Computed values

* Ca₄Cu (space group C2/m): DFT-r2SCAN E_f 0.0 eV atom⁻¹
* MgCrN₂ (space group Pna2₁): DFT-r2SCAN E_f -0.8 eV atom⁻¹
* Mo6Fe11C5 (space group C2/m): DFT-r2SCAN E_f 0.1 eV atom⁻¹
* kamchatkite (KCu₃O(SO₄)₂Cl) (space group Pnma): DFT-r2SCAN E_f -1.3 eV atom⁻¹
* CaAgZnGa₂ (space group I-4m2): DFT-r2SCAN E_f -0.4 eV atom⁻¹
* CeCuTeS (space group P2₁/c): DFT-r2SCAN E_f -1.4 eV atom⁻¹
* Gd₃Mg₃HgIn₂ (space group P-62m): DFT-r2SCAN E_f -0.5 eV atom⁻¹
* MgVSi₂O₆ (space group C2/c): r2SCAN+U E_f -2.9 eV atom⁻¹